First-principles data

Q: What does HSE06 give for the point defect Bi_Si in disilicon dinitride oxide [Cmc2_1] (charge 0, spin 1/2, about C1 symmetry, nucleus: Si with 1 O at 1.61 Å and 3 N at 1.68 to 1.75 Å, 4.83 Å from the atom with the most spin) (remark: the isotropic part lacks core polarization)?
A: The principal ²⁹Si hyperfine value (smallest in size) is 4.42 MHz, the principal ²⁹Si hyperfine value (middle in size) is 8.14 MHz and the principal ²⁹Si hyperfine value (largest in size) is 8.58 MHz.

Task: estimate the optB86b-vdW on r2SCAN geometries result for the point defect Sb_Os in osmium [P6_3/mmc] (remark: not checked against measurements).
Answer: solution energy (against bulk Sb) 2.40 eV